DFT results

We ran r2SCAN-D4/SMD//B3LYP-D4 with 12 explicit outer waters on the aqueous half-reaction [TiOCl(H2O)4]⁺ + e⁻ ⇌ [TiCl(OH)2(H2O)3] (remark: the method's mean absolute error on like measurements is 0.30 V) and found that its standard reduction potential vs SHE is -0.78 V.
We ran GGA-PBEsol on Hf0.25Zr0.75O2:Ca (Pca2₁, 6.25% cation-site substitution, 3.12% of O sites vacant for charge balance) (cell relaxed to zero stress, single Zr23Hf7Ca2O62 SQS, all units switched together through Pbcm, oxygen penetrating the cation planes) (remark: the same calculation in r2SCAN+rVV10 missed its lab check; real films switch at far lower fields) and found that its intrinsic coercive field from the path's steepest slope (forward) is 17.2 MV/cm and its intrinsic coercive field from the path's steepest slope (backward) is 17.1 MV/cm.
When a Zn atom (bonded to 4 O; 3.71 Å from the defect) at an O vacancy holding one H (charge +1; as H on metal; the missing O was bonded to 2 Ga and 1 Zn; nearest metals Ga at 1.9 Å, Ga at 1.9 Å, Zn at 2.3 Å, Zn at 3.6 Å and Zn at 3.7 Å) in amorphous 1:4:1 indium-gallium-zinc oxide is calculated with LAK on r2SCAN geometries (remark: such values missed their lab check; a learned potential made the glass; the sign means little, as η is near 1), the quadrupole coupling C_Q of ⁶⁷Zn is -17.6 MHz.
We ran HSE06 on Mn on Mo's site in 2H-MoSe2 (P63/mmc) and found that its distance from the Mn atom to its nearest neighbour, Se (charge -3) is 2.46 Å and its displacement of the Mn atom from the lattice site (charge -3) is 0.01 Å.
We ran RPBE//rev-vdW-DF2 on the reaction H2* + F* → HF* + H* on Ru/Si-terminated CsCl-type RuSi(110) precovered with 15.4 F per nm² (in-plane cell area 0.97 nm²) (remark: the surface itself rearranges; the layer rearranges into a lower form than its reference; an adsorbed state may be short-lived; the layer has a lower arrangement that the search missed; the search may have missed a lower arrangement of the layer; may include a further rebuilding of the surface; the layer is metastable) and found that its activation barrier from the separately adsorbed reactants is 0.09 eV and its reverse activation barrier from the separately adsorbed products is 1.44 eV.
When an O vacancy in the near-interface region of amorphous HfO2 on a single MoS2 layer (molecular O2 reference state, Fermi level at Ev of the MoS2 monolayer, site bonded to 3 Hf lying 6.1 Å into amorphous HfO2 from interface 2) is calculated with HSE06+D3(BJ) (remark: one site in one model; not checked against measurements), the formation energy (charge +1) is 3.35 eV and the formation energy (charge 0) is 6.42 eV.
We ran r2SCAN+rVV10 on a surface Al atom (bonded to H and 9 Al; 0.2 Å above the adsorbate-free surface's top heavy atom) beside the adsorbed product of the step NH2* → NH* + H* (earlier: NH2 is adsorbed alone) on bare Al(111) slab (surface coverage 0.91 nm⁻²) (remark: the product may have lower forms) and found that its bond length Al-H is 1.62 Å, its shortest bond length Al-Al is 2.78 Å and its longest bond length Al-Al is 3.00 Å.
When the gas-phase ligand-exchange reaction SnCl2 + BBr3 → SnBrCl + BBr2Cl is calculated with transition-state theory with Eckart tunneling on ωB97M-V//ωB97X-D3(BJ) (remark: not checked against measurements; overstated, as the saddle lies below the reactants), the log10 of the reaction probability per collision (100 °C, high-pressure limit) is -3.5, the log10 of the reaction probability per collision (200 °C, high-pressure limit) is -3.9, the log10 of the reaction probability per collision (300 °C, high-pressure limit) is -4.2 and the log10 of the reaction probability per collision (400 °C, high-pressure limit) is -4.4.